Calculated properties

We ran hybrid DFT (HSE06) on a V_O carrying 2 extra H atoms near the amorphous Al2O3/orthorhombic Hf0.5Zr0.5O2(100) interface (0.7 Å into the amorphous Al2O3 from interface 1) (remark: one site in one model; the passivant doesn't stay bonded at the defect; this method missed its lab check) and found that its isotropic 177Hf hyperfine parameter at the most spin-polarized atom in charge state +3 is 149.4 MHz.

We ran RPBE//rev-vdW-DF2 on SiH3CH3(ads) → SiH2CH3(ads) + H(ads) on Si-terminated Mo3Si(110), CO-precovered at 3.0 nm⁻² (1.35 nm² cell) (remark: not checked against measurements) and found that its reaction energy at infinite separation of the adsorbed species is -0.02 eV.

We ran transition-state theory on rev-vdW-DF2//r²SCAN+rVV10 on the reaction GaCl3(g) + H* → GaCl2* + HCl(g) (exchange with a surface group; the two bonds swap partners) at a surface Ge atom on H-covered Ge(110) (1.36 nm² cell) (remark: not checked against measurements) and found that its log10(rate/s⁻¹) per free site from the gas at 1 Torr, 300 °C is -3.8, its log10(rate/s⁻¹) per free site from the gas at 1 Torr, 400 °C is -2.9, its log10(rate/s⁻¹) per free site from the gas at 1 Torr, 500 °C is -2.2, its log10[k(300 °C)/s⁻¹], starting from the adsorbed state is 2.3, its log10[k(400 °C)/s⁻¹], starting from the adsorbed state is 3.9 and its log10[k(500 °C)/s⁻¹], starting from the adsorbed state is 5.1.

When a defect pair of Mg replacing Si and Ti replacing Si in 4H-carborundum in P6_3mc (4H polytype, charge 0, C1 symmetry, local vibrational mode: the highest of 4, mostly of atoms other than the defect's Mg, in a phonon gap) is calculated with RPBE at r²SCAN's lattice (remark: its lab check passed, but had no case like this; the ground state's spin is unsure), the ω_harm is 672 cm-1.

We ran HSE06 ΔSCF on r²SCAN geometries on a defect pair of Li replacing Ga and Sn replacing Ga in β-gallia in C2/m (charge -1, on the Ga site with 6 O at 1.94 to 2.07 Å, atom: Sn with 6 O at 1.97 to 2.15 Å, part of the defect) (remark: such values missed their lab check, which had only other elements) and found that its Sn 3d core-level shift with respect to Sn_Ga in the +1 charge state is -0.96 eV.

When a surface F atom (bonded to Hf; accepting an H bond from N; 1.6 Å below the adsorbate-free surface's top heavy atom) beside intact adsorbed NH3 on HfO2 (amorphous, 6.7 surface F per nm²) (coverage 0.84 per nm²) is calculated with r²SCAN on r²SCAN+rVV10 geometries (remark: one small patch, and a learned potential made the glass; the surface is metastable, as it has a lower form; a bond of the surface opens), the Bader atomic charge q(F) in the electronic ground state is -0.75 e and the Bader charge of F with the core hole (hole charge included) is 0.02 e.

We ran CCSD(T) with a fixed core hole on r²SCAN+rVV10 geometries on a C atom (bonded to 2 H, O and C) of gaseous butanol (BuOH) (isolated molecule) and found that its shift in C 1s core ionisation energy relative to carbon attached to 4 H in CH4 gas is 1.25 eV.

We ran r²SCAN+rVV10 on a loss peak (mostly the O-H stretch of weakly hydrogen-bonded OH bonded to Si; the higher in wavenumber of 2 such) in the infrared difference spectrum (after less before, reacting groups only, field normal to the surface, 20 cm-1 line width) of the step Al-O-H* + HfCl4 → Al-O-HfCl3* + HCl (earlier: AlMe3 monomer binds at O-H and loses Me as CH4, then H2O replaces the grafted group's Me with OH, releasing CH4 (twice)) on α-cristobalite SiO2(101) slab bearing 4.9 single silanols (≡Si-OH) per square nanometer of surface (1.6 nm² cell) (remark: not checked against measurements; the product may have lower forms) and found that its equivalent single-line IR intensity of the bleach (peak-height basis, per cell) is 35 km/mol.

We ran PBEsol ΔSCF on r²SCAN geometries on F on O's site next to a vacancy of O in rutile TiO2 in P42/mnm (charge +3, atom: O with 3 Ti at 1.76 to 2.03 Å, 2.8 Å from the defect) (remark: such values missed their lab check) and found that its O 1s core-level shift relative to the perfect crystal is 0.60 eV.

When an In atom (neighbours O at 2.02, 2.06, 2.14, 2.15 and 2.25 Å; nearest metal In at 3.26 Å; 4.81 Å from the defect) at an O vacancy with one H 3.5 Å away (charge 0; as H on metal; the missing O was bonded to 1 In, 1 Ga and 2 Zn; the metals nearest to the vacant site are In at 1.7 Å, In at 2.2 Å, In at 2.3 Å, Zn at 2.9 Å and Ga at 3.4 Å) in non-crystalline In–Ga–Zn oxide with [In]:[Ga]:[Zn] = 4:2:3 is calculated with HSE06 on r²SCAN geometries (remark: a learned potential made the glass; this form is never the stable one in HSE06), the site-projected s spin magnetisation (PAW sphere) is 0.003 electrons, the p-orbital spin population in the atom's PAW sphere is 0.002 electrons and the atomic d spin population ρd within the PAW radius is 0.001 electrons.

We ran harmonic transition-state theory on RPBE//rev-vdW-DF2 on the reaction SiHCl3* → SiHCl2* + Cl* on Si-terminated CoSi2(111) precovered with 2.7 Me-amd per nm² (1.49 nm² cell, Me-amd: N,N'-dimethylacetamidinate) (remark: the layer has a lower arrangement that the search missed; the barrier may be too low, as DFT didn't follow the whole path; the reactant is unbound in this method, so this means little) and found that its base-10 logarithm of the forward reaction rate constant in s⁻¹ at 200 °C is 1.3, its base-10 logarithm of the forward reaction rate constant in s⁻¹ at 300 °C is 3.5 and its base-10 logarithm of the forward reaction rate constant in s⁻¹ at 400 °C is 5.0.

When a-InGaZnO (In:Ga:Zn = 10:1:1) with one O atom replaced by Cl (at an O site originally bonded to Ga at 1.86 Å, Ga at 1.87 Å, Zn at 1.97 Å) is calculated with DD-PBE0 (remark: a learned potential made the glass; not checked against measurements; one site in one model), the Fermi level, counted upwards from the conduction band minimum, at which the ion takes two electrons and parts into a neutral O vacancy and a distant ion (charge +1) is 1.25 eV.

When Al(CH3CH(CH2)CH3)3 adsorbed on Al/Sc-terminated Al3Sc(111) precovered with 6.9 Cl per nm² (2.03 nm² cell) is calculated with r²SCAN+rVV10//rev-vdW-DF2 (remark: the same calculation in rev-vdW-DF2 missed its lab check on clean surfaces), the chemisorption or physisorption energy (negative if bound) is -0.88 eV.

When Zr-doped zinc-blende Zn0.67Mg0.33O (2.08% of cation sites) with 2.08% compensating cation vacancies (stress-free, one quasi-random Zn30Mg16ZrO48 cell) is calculated with r²SCAN+rVV10, the mean Bader net atomic charge on zinc is 1.27 e, the mean Bader net atomic charge on magnesium is 1.73 e, the mean Bader net atomic charge on zirconium is 2.50 e and the mean Bader net atomic charge on oxygen is -1.42 e.

We ran PBEsol on HSE06 geometries on vanadium replacing Zr in monoclinic zirconium oxide (charge +2, spin 1/2, about C1 symmetry, nucleus: Zr with 7 O at 2.01 to 2.32 Å, 2.15 Å from the atom with the most spin) (remark: not checked against measurements; a lower, rearranged state exists) and found that its ⁹¹Zr quadrupole coupling constant CQ is -26.7 MHz.

We ran transition-state theory on RPBE//r²SCAN+rVV10 on the reaction ZnEt* → Zn* + Et* (further dissociation; following ZnEt2 → ZnEt* + Et*; the grafted Zn is bonded to one N of the surface) on uncovered TiN(100) surface (1.16 nm² cell) (remark: not checked against measurements; this method's largest rise lies between other states) and found that its log10(k/s⁻¹) from the start of the reaction path at 100 °C is 11.5, its log10(k/s⁻¹) from the start of the reaction path at 200 °C is 11.7, its log10(k/s⁻¹) from the start of the reaction path at 300 °C is 11.8 and its log10(k/s⁻¹) from the start of the reaction path at 400 °C is 11.9.

When the reaction Rh(CH2CHCH2)(CO)2* + O* → Rh(CH2CHCH)(CO)2* + OH* on Rh(211) precovered with 7.5 O per nm² (1.07 nm² cell) is calculated with optB88-vdW//rev-vdW-DF2 (remark: the same calculation in rev-vdW-DF2 missed its lab check on clean surfaces' barriers; the layer rearranges into a higher form than its reference, and a lower one may exist), the activation energy Ea (reference: reactants adsorbed separately) is 1.11 eV.

We ran TASK on r²SCAN geometries on InP (space group F-43m) doped with 6.1×10²⁰ cm⁻³ Ti occupying 3.12% of the In sublattice (periodic array of neutral dopants, at the undoped r2SCAN+rVV10 lattice, site symmetry -42m, no spin-orbit coupling) (remark: not checked against measurements; another form is close in energy, and other methods may prefer it) and found that its calculated first moment of the lowest majority-spin in-gap impurity band above the VBM is 0.82 eV, its calculated lower edge of the lowest majority-spin in-gap impurity band relative to the VBM is 0.80 eV, its calculated top of the lowest majority-spin impurity band in the gap above the valence band edge is 0.87 eV, its filling fraction of the lowest in-gap impurity band in the majority spin channel is 100 %, its Ti weight of the lowest majority-spin impurity band in the band gap is 78 % and its share on Ti's neighbours of the lowest majority-spin impurity band in the gap is 5 %.

We ran LC-ωPBE-D3(BJ)/SMD//B3LYP-D4 on the aqueous cleavage of the Si-Ge bond of SiH2(GeH3)-GeH3 (a cluster model of SiGe) by HF2⁻ (4 further explicit waters, etchant at 1 mol/L, associative path) (remark: this method missed its lab check) and found that its ΔG of the reactant complex vs. separated reactants (25 °C) is 24.1 kJ mol⁻¹, its relative Gibbs free energy of TS1 (Si-F bond forming and 2 H transfers, 25 °C, separated reactants set to zero) is 69.1 kJ mol⁻¹, its ΔG(INT1, adduct) at 25 °C relative to separated reactants is 58.0 kJ mol⁻¹, its G_rel of intermediate 2 after bond scission and attachment of a new group to the center (25 °C, reference: separated reactants) is 98.2 kJ mol⁻¹, its TS3 free energy relative to infinitely separated reactants (Si–F bond-forming step with 2 H transfers, T = 25 °C) is 104.8 kJ mol⁻¹ and its INT3 free energy at 25 °C referenced to infinitely separated reactants (after bond scission, with a new group on the reaction center) is 87.1 kJ mol⁻¹.

We ran HSE06-D3(BJ)//r²SCAN+rVV10 on the etch step (*Si)(*SiF)2SiF + H2O(g) → (*Si)(*SiF)2Si(OH) + HF(g) (H2O replacing F) on slab of Si(110) whose top-layer atoms are each capped with one F (1.25 nm² cell) (remark: its k-points omit Γ, so the gap may be too wide) and found that its lowest unoccupied orbital energy ε_LUMO of the slab relative to E_vac (post-step, any volatile product removed) is -4.81 eV.

When the reaction SiH2Cl2* → SiH2Cl* + Cl* on Si-terminated MnP-type RhSi(011) (axes b < a < c) precovered with 8.8 Cl per nm² (1.58 nm² cell) is calculated with r²SCAN+rVV10//rev-vdW-DF2 (remark: the same calculation in rev-vdW-DF2 missed its lab check on clean surfaces' barriers), the Ea from the adsorbed reactant is 1.86 eV and the energy of the activated complex relative to the reactant in the gas phase is 1.51 eV.

When the gas-phase dissociation CoCp(CO)(py) → CoCp(py) + CO (py: pyridine) is calculated with r²SCAN-D4//ωB97X-D3(BJ) (remark: not checked against measurements; a ground state's spin is unsure), the bond dissociation energy (BDE) at 0 K is 1.44 eV.

We ran HISS on vanadium replacing Y in bixbyite yttrium(III) oxide (on the Y site with 6 O neighbours at a mean 2.28 Å, net spin 0 μB at charge +2 and 1 μB at charge +1) (remark: such values missed their lab check) and found that its Franck–Condon relaxation energy in charge state +2 after a vertical transition from charge state +1 is 1.40 eV, its Huang–Rhys factor S for relaxation in charge state +2 from the geometry of charge state +1 is 36, its 1D effective phonon energy ħΩ, charge +2, +2/+1 CCD is 35 meV, its Franck–Condon relaxation energy in charge state +1 after a vertical transition from charge state +2 is 1.57 eV, its Huang–Rhys factor S for relaxation in charge state +1 from the geometry of charge state +2 is 50 and its 1D effective phonon energy ħΩ, charge +1, +2/+1 CCD is 28 meV.

We ran r²SCAN ΔSCF on r²SCAN+rVV10 geometries on a surface Al atom (bonded to 3 N, and to C of the adsorbate; 1.6 Å below the adsorbate-free surface's top heavy atom) beside reacted GaMe3 (split into C2H6Ga (on Al and F) and CH3 (on Al)) on AlN(0001), with three F for every four top Al atoms (coverage 1.00 per nm²) (remark: its lab check passed, but had no case like this; the slab has an unscreened polarization field; other products may be lower) and found that its Al 2p3/2 XPS shift due to final-state effects, measured from the substrate's own peak is 0.14 eV.

When an As atom on the Si dangling-bond site, back-bonded to two Si and one O, near the HfO2/Si(001) interface (0.6 Å into the Si from interface 2, the lower (001) face of Si against HfO2) is calculated with DFT (r2SCAN) (remark: one site in one model; shallow levels aren't counted), the most stable charge state over the full Si bandgap is 0.00 e.

When Pca2₁ ZrO2 with 6.25% Sn on the cation sites ((111) film at +2% biaxial strain, one quasi-random Zr30Sn2O64 cell, uniform polarization reversal with oxygen crossing the cation planes, through Pbcm) is calculated with HSE06 on r²SCAN+rVV10 geometries (remark: not checked against measurements), the polarization switching barrier is 193.4 meV per formula unit.

When a Ga atom (bonded to 4 O and 1 H; to 4 O without the defect; 1.71 Å from the defect) at interstitial H (charge -1; as H on metal; nearest metals Ga at 1.6 Å, Ga at 1.7 Å, Ga at 2.8 Å, Ga at 3.0 Å and Ga at 3.1 Å) in non-crystalline Ga-Zn oxide of metal composition Ga:Zn = 5:1 is calculated with DFT (r2SCAN) (remark: not checked against measurements; a learned potential made the glass; usually not the lowest form at this charge; without the cell's charged background, about 0.2 eV higher per unit of positive charge; with the core hole its sign may differ), the Ga 1s binding energy shift in the initial-state approximation, relative to the Ga mean in the pristine film is -0.02 eV and the initial-state ΔBE(Ga 1s) vs. the same atom without the defect is -0.13 eV.

When a defect pair of C replacing S and N replacing S in 2H-molybdenum(IV) sulfide in P6_3/mmc (2H polytype, at the measured lattice, charge -1, C3v symmetry, local vibrational mode: the 2nd highest of 4, shared by the defect's C and N) is calculated with DFT (r2SCAN), the harmonic wavenumber shift Δν for ¹⁵N-for-¹⁴N substitution at the defect's nitrogen atom is -9.3 cm-1 and the harmonic isotope shift ν(¹³C) − ν(¹²C) for substitution of the defect C atom is -15.8 cm-1.

When an O atom (bonded to 3 Zn; 2.77 Å from the defect) at interstitial H (charge -1; as a hydroxyl; nearest metals Zn at 2.5 Å, Zn at 2.5 Å, Zn at 3.3 Å, Zn at 3.4 Å and Zn at 3.6 Å) in non-crystalline Ga-Zn oxide of metal composition Ga:Zn = 1:5 is calculated with DFT (r2SCAN) (remark: such values missed their lab check; a learned potential made the glass; it may ionize in a larger cell; metals trap two of the electrons, and in HSE06 such forms are almost never as stable as charge +1), the C_Q(¹⁷O) is 4.07 MHz and the EFG asymmetry parameter η is 0.62.

When interstitial Mn in zinc-blende SiGe in F-43m (an ordered alloy, charge +1, spin 2, about C3v symmetry, nucleus: Ge with 4 Si at 2.39 to 2.40 Å, 4.9 Å from the atom with the most spin, mean of 3 alike) is calculated with hybrid DFT (HSE06) (remark: the isotropic part lacks core polarization), the a_iso(⁷³Ge) is -1.55 MHz and the b(⁷³Ge) (hyperfine tensor with A∥ = a + 2b) is -0.26 MHz.

We ran ωB97M-V//ωB97X-D3(BJ) on the gas-phase dissociative electron attachment e⁻ + Zr(OMe)3(OSiMe3) → Zr(OMe)3⁻ + OSiMe3 (remark: not checked against measurements) and found that its minimum energy thermochemically required for the reaction at 0 K is 5.43 eV.

When a defect pair of Al replacing Si and N replacing O in hafnium(IV) silicate in I4_1/amd (charge +1, spin 1/2, about C1 symmetry, nucleus: Hf with 7 O at 2.01 to 2.43 Å and 1 N at 2.15 Å, 2.15 Å from the atom with the most spin) is calculated with hybrid DFT (HSE06) (remark: this charge is never the stable one; the isotropic part lacks core polarization), the ¹⁷⁷Hf principal hyperfine coupling constant (smallest in magnitude) is -13.1 MHz, the hafnium-177 hyperfine interaction tensor eigenvalue with the middle absolute value is -14.5 MHz and the principal component of A(¹⁷⁷Hf) with the largest absolute value is -16.1 MHz.